compound & symmetry & case & method & magnetic moment of the iron atom in the minimum-energy configuration [μ_B] \\
\hline
Ir & Fm$\bar{3}$m & iron diffusion by exchange with a vacancy, on the Ir sublattice, in a pair with one Ir vacancy & RPBE on r²SCAN geometries & 2.61 \\